Calculated properties

compound & space group & theory & formation energy per atom [eV per atom] \\
\hline
Fe5Co4 & I4/mmm & r2SCAN & -0.2 \\
GaTeI & Pnma & r²SCAN+D4 & -0.5 \\
Mg4Se3S & Cmmm & r²SCAN+rVV10 & -1.5 \\
NdScSi & I4/mmm & r²SCAN+rVV10 & -0.7 \\